First-principles data

Calculations on Ti2PtNiCu2Al2 [P-4m2] with r2SCAN meta-GGA yield an ab-plane electron-phonon resistivity at 300 K of 59.84 μΩ-cm, a c-axis electron-phonon resistivity at 300 K of 60.16 μΩ-cm, an electron-phonon coupling constant λ of 0.348 and an electronic mean free path ℓ at 300 K of 4.171 nm. With r2SCAN meta-GGA, we obtain for Zn4HfY3 [P4/mmm] an ab-plane electron-phonon resistivity at 300 K of 52.78 μΩ-cm, a c-axis electron-phonon resistivity at 300 K of 130.3 μΩ-cm, an electron-phonon coupling constant λ of 0.500 and an electronic mean free path ℓ at 300 K of 2.698 nm. With r2SCAN meta-GGA, we obtain for Pd2TiCa [P4/mmm] an ab-plane electron-phonon resistivity at 300 K of 17.86 μΩ-cm, a c-axis electron-phonon resistivity at 300 K of 39.42 μΩ-cm, an electron-phonon coupling constant λ of 0.316 and an electronic mean free path ℓ at 300 K of 6.241 nm. Calculations on MoV2Si2 [P4/mbm] with r2SCAN meta-GGA yield an ab-plane electron-phonon resistivity at 300 K of 48.68 μΩ-cm, a c-axis electron-phonon resistivity at 300 K of 89.02 μΩ-cm, an electron-phonon coupling constant λ of 0.680 and an electronic mean free path ℓ at 300 K of 2.550 nm. Calculations on SnAuTi4C2 [P-6m2] (in the V4AuSnC2 lattice) with DFT (PBEsol) yield an ab-plane electron-phonon resistivity at 300 K of 27.68 μΩ-cm, a c-axis electron-phonon resistivity at 300 K of 50.17 μΩ-cm and an electronic mean free path ℓ at 300 K of 5.597 nm. With r2SCAN meta-GGA, we obtain for Nb6CN2 [P312] an ab-plane electron-phonon resistivity at 300 K of 26.45 μΩ-cm, a c-axis electron-phonon resistivity at 300 K of 20.64 μΩ-cm, an electron-phonon coupling constant λ of 0.317 and an electronic mean free path ℓ at 300 K of 7.484 nm. Calculations on Ag2PdSc3 [P4/mmm] with r2SCAN meta-GGA yield an ab-plane electron-phonon resistivity at 300 K of 19.25 μΩ-cm, a c-axis electron-phonon resistivity at 300 K of 26.10 μΩ-cm, an electron-phonon coupling constant λ of 0.429 and an electronic mean free path ℓ at 300 K of 4.936 nm. Calculations on Al4Ir2Rh [R-3m] with r2SCAN meta-GGA yield an ab-plane electron-phonon resistivity at 300 K of 10.86 μΩ-cm, a c-axis electron-phonon resistivity at 300 K of 22.99 μΩ-cm, an electron-phonon coupling constant λ of 0.412 and an electronic mean free path ℓ at 300 K of 10.03 nm.